We ran WC on tetragonal Ca3SbBr2Cl (P4/mmm, #123) (remark: doubtful: it includes the strain energy of another functional's geometry) and found that its energy relative to the composition-weighted average of Ca3SbBr3 and Ca3SbCl3 in their Pm-3m forms is 3.645 meV per atom.